First-principles data

WTiV2O8 (P2/m), at 8 GPa by PBEsol → total magnetic moment per atom 0.27 μB/atom
tungsten molybdenum oxide (WMo₃O₈) (R-3) by PBEsol → total magnetic moment per atom 0.60 μB/atom
Fe3GaBi (R-3m), -1.6% biaxial strain in the (0001) plane by PBEsol → total magnetic moment per atom 1.23 μB/atom
MnFe2 (C2/m) by PBEsol (remark: doubtful) → total magnetic moment per atom 0.00 μB/atom